Calculations on Hg<sub>2</sub>TeSe [P3m1, trigonal] (superlattice, 2/2 stacking) with PET-OMAD-S+D3(BJ) (machine-learned potential) yield an average volume per atom of 30.5 Å³ per atom.
With DFT (LDA), we obtain for Ta<sub>2</sub>AsP [Imm2, orthorhombic] an electronic density of states near the Fermi level (within about 0.4 eV) of 0.213 states/eV per atom.
With PET-OMat-S (machine-learned potential), we obtain for Co2AgZn [C2/m] a bulk modulus B of 130 GPa.
With DFT-PBE, we obtain for IrPt2Cu3 [P3m1] a net spin moment of 0.11 μB per atom.
With PET-OMat-S (machine-learned potential), we obtain for AgCuIn<sub>2</sub>Se<sub>2</sub>S<sub>2</sub> [C2, monoclinic] (superlattice, 1/1 stacking) an average volume per atom of 25.2 Å³ per atom.
With LAK, we obtain for In<sub>2</sub>Ga<sub>2</sub>P<sub>2</sub>BiSb [P3m1, trigonal] (superlattice, 1/1 stacking) (remark: doubtful: it includes the strain energy of another functional's geometry) a formation energy from the elements of -0.11 eV atom⁻¹.
Calculations on Fe<sub>2</sub>CuNi intermetallic [P4/mmm, tetragonal] with MACE-MPA-0 (machine-learned potential) yield an elastic stiffness c44 of 109.5 GPa and a highest zone-center phonon frequency of the computed cell of 259.7 cm⁻¹.
With DFT-r2SCAN, we obtain for Ta2TiCN2 [Pm] a mean separation ⟨d⟩ between tantalum and its 3 closest neighbors of 2.105 Å.
With DFT-PBEsol, we obtain for AgCu2In [P4/mmm] a theoretical energy gap of 0.00 eV.
With SevenNet-0 (machine-learned potential), we obtain for Li<sub>2</sub>MgAg intermetallic [P4/mmm, tetragonal] (superlattice, 1/1 stacking) a bulk modulus B of 32 GPa.
With DFT (LDA), we obtain for CoNiCu intermetallic [Imm2, orthorhombic] an electronic density of states near the Fermi level (within about 0.4 eV) of 1.140 states/eV per atom, a near-E<sub>F</sub> spin polarization of -67.11 % and a largest single-site spin moment (m<sub>max</sub>) of 1.576 μ_B.
Calculations on a 2D slab of tungsten selenide (WSe<sub>2</sub>) (2L, θ = 0°, Se-over-hollow registry) with DFT (LDA) (remark: doubtful) yield a VBM depth below vacuum of 5.16 eV.
Calculations on Ba<sub>2</sub>Bi intermetallic [I4/mmm, tetragonal] with WC (remark: doubtful: it includes the strain energy of another functional's geometry) yield a formation energy from the elements of -0.82 eV atom⁻¹.
Calculations on a sheet of VTe2 (two layers, turned 180°, Te over Te) with PW91 yield a theoretical energy gap of 0.00 eV.
Calculations on NiPdGe2 [P21/m] (1 + 1 superlattice) with vdW-DF-cx yield a formation energy from the elements of -0.41 eV atom⁻¹.
Calculations on a 2D slab of zinc aluminum sulfide (ZnAl<sub>2</sub>S<sub>4</sub>) with DFT-HSE06 yield a theoretical energy gap of 0.00 eV.